{"formula": "AlLaSeS", "sg": "Pm", "xc": "PET-OMat-S (machine-learned potential)", "remark": "doubtful: the cell and its end members may not have kept one structure", "energy of mixing ΔE_mix (reference states: LaAlSe2 and LaAlS2, both in space group Pmn21) [meV/atom]": 12.71}